Simulation summary

With HSE06 hybrid DFT, we obtain for Zn8(SeO5)(SeO4)7 (space group P1) a calculated band gap of 3.98 eV. Calculations on LaAsO4 (space group I41/amd) with HSE06 hybrid DFT yield a calculated band gap of 6.10 eV. With HSE06 hybrid DFT, we obtain for P2Te3O14 (space group R-3m) a calculated band gap of 2.70 eV. Calculations on BeCdGe2P4 (space group I-4) with HSE06 hybrid DFT yield a calculated band gap of 1.72 eV.